When substitutional Ga on the As site near the interface of HfO$_{2}$ on GaAs(110) (7.3 Å deep in GaAs, measured from interface 1 (upper (110) face of GaAs against HfO$_{2}$), 4 Ga neighbours) is calculated with HSE06 hybrid DFT (remark: one site in one model; one charge is only metastable; this method missed its lab check), the ε(+2/+1) − E$_{VBM}$, GaAs is -0.37 eV, the (+2/+1) charge transition level below the CBM of GaAs is 1.62 eV, the defect level (+2/+1) above E$_{V}$ of a-HfO$_{2}$ is 3.03 eV and the CTL (+2/+1) depth below the a-HfO$_{2}$ CBM is 2.52 eV. We ran rev-vdW-DF2 on CH$_{3}$ on Si-terminated C54 TiSi$_{2}$(111) with preadsorbed CH$_{3}$CH(CH$_{3}$)O (4.4 nm⁻²) (surface cell area 1.36 nm²) (remark: this method missed its lab check on clean surfaces; the surface itself rearranges; the layer rearranges into a higher form than its reference, and a lower one may exist; an adsorbed state may be short-lived; the layer has a lower arrangement that the search missed; the search may have missed a lower arrangement of the layer) and found that its binding energy to the surface (negative if bound) is -1.85 eV and its weakening of adsorption relative to the clean surface (positive if weaker) is 0.33 eV. When a Zn atom occupying a La lattice site (Zn$_\text{La}$) in hexagonal La$_{2}$O$_{3}$ in P$\bar{3}$m1 (charge +2, spin 3/2, about C3v symmetry, nucleus: La with 7 O at 2.30 to 2.70 Å, 2.7 Å from the atom with the most spin, mean of 3 alike) is calculated with DD-PBE0 on HSE06 geometries (remark: a lower, rearranged state exists; the ground state is unsure; the isotropic part lacks core polarization), the ¹³⁹La isotropic hyperfine coupling constant is -4.43 MHz and the b(¹³⁹La) (A∥ = a$_{iso}$ + 2b) is 9.51 MHz. We ran r2SCAN+rVV10//rev-vdW-DF2 on *RuCl₄ → *RuCl₃ + *Cl on the Al/Ru-terminated RuAl(110) facet (remark: this method puts whole depositions too far uphill; may be bound too weakly, as this method favours another spin; the slab's lower magnetic state isn't used) and found that its Δ$_{r}$E for separately adsorbed species is 0.30 eV. We ran r2SCAN+rVV10 on the WSi$_{2}$(110)/wz-Al$_{0.86}$Sc$_{0.14}$N(0001)/WSi$_{2}$(110) stack in short circuit (8 cation planes thick, ordered alloy with zigzag chains of the rarer cation, tetragonal WSi2 strained to fit the film, abrupt single-domain model, at the interface that the polarization points toward) (remark: not checked against measurements; the electrode is strained by up to 7.7%; an electrode reconstructed) and found that its d(outermost film cations–first electrode plane) is 2.52 Å, its rumpling of the electrode's first atomic plane is 0.33 Å, its Bader charge summed over the near half of the electrode, per interface area is -4.48 e/nm², its mean N Bader charge (outermost N sites of the film) is -2.31 e and its furthest extent of the film's nitrogen beyond its last cation layer towards the electrode is -0.50 Å. When the Lu–Sn complex (Lu$_\text{Hf}$–Sn$_\text{Hf}$) in m-HfO$_{2}$ (charge-state-specific ground-state geometry) is calculated with DD-r2SCAN (remark: not checked against measurements), the defect relaxation volume in charge state -1 at E$_{F}$ = E$_{VBM}$ is 6.6 Å3, the relaxation volume of the defect with charge -1, electron chemical potential at the CBM is 5.3 Å3, the change in formation energy per unit tensile biaxial strain in the (001) plane for charge state -1 with the Fermi level at the valence band maximum is -82 meV/% and the ∂E$_{form}$/∂ε for [100] uniaxial loading with free lateral relaxation, tensile strain positive, charge -1, Fermi energy at the VBM is -78 meV/%. When S on Si's site in zinc-blende SiGe in F-43m (an ordered alloy, charge +1, spin 1/2, about Td symmetry, nucleus: Ge with 4 Si at 2.39 to 2.40 Å, 3.93 Å from the atom with the most spin, mean of 12 alike) is calculated with HSE06 hybrid DFT, the Voronoi spin population of the atom is 0.002 electrons. When a Mo atom occupying an Al lattice site (Mo$_\text{Al}$) in α-Al$_{2}$O$_{3}$ in R$\bar{3}$c (charge +2, spin 1/2, about C1 symmetry, nucleus: Mo with 6 O at 1.81 to 2.02 Å, part of the defect and with the most spin) is calculated with r2SCAN on HSE06 geometries (remark: not checked against measurements), the quadrupole coupling constant e²qQ/h of ⁹⁵Mo is -6.62 MHz.